Compound; System; Functional; pre-kick mean C-Si bond length to the surface [Å]
4H-SiC(0001), with one H on each top Si atom; recoil ejection of C from the surface, kick 50° from the outward normal at a random open azimuth to the C atom, which has 4 C-Si bonds to the surface and lies 2.10 Å below the highest atom, 0.98 nm² cell at 0 K; r2SCAN; 1.88